LDA predicts that ordered Sn0.625Si0.375 (space group No. 1) (biaxial ε∥ = -2.4%, (001) plane) has a DOS near EF (about ±0.2 eV) of 0.231 states/eV per atom, an E_strained − E_unstrained of 10.18 meV per atom and an average in-plane stress (tensile positive) of -1.848 GPa.
PBE predicts that Ge3Mo (space group No. 223) has a ρ_calc of 7.988 g/cm3, an average nearest-neighbour interatomic distance of 2.611 Å, a lattice constant a of 5.072 Å and a mean Mo-site bond distance (CN = 12) of 2.835 Å.
LDA predicts that antiperovskite CCo3Mg (magnetic moments reversed on every other (111) plane) has a DOS near EF (about ±0.4 eV) of 0.985 states/eV per atom and a highest spin moment of any atom of 0.000 μB.
r2SCAN gives ordered W0.5Mo0.5Te2 (space group No. 51) a theoretical electronic band gap of 0.9 eV.
PBEsol gives ordered Ga0.5Al0.5N (space group No. 160) a bulk elastic modulus of 153 GPa.
GW (G₀W₀@PBE) predicts that SrTiO3 (strontium titanate) (space group No. 38) has a theoretical electronic band gap of 3.4 eV. Experimentally, SrTiO3 (perovskite) has a band gap of 3.2 eV (approximate value).
PBEsol predicts that hexagonal gallium nitride (biaxial ε∥ = +2%, (0001) plane) has an E_strained − E_unstrained of 11.63 meV per atom and an average in-plane stress (tensile positive) of 8.004 GPa.
rigid-ion Morse (force field) predicts that ordered SrZr0.5Ti0.5O3 (space group No. 123) (at 5 GPa) has a minimum optical phonon frequency ω_min at the Γ point (imaginary modes negative) of -101.5 cm^-1.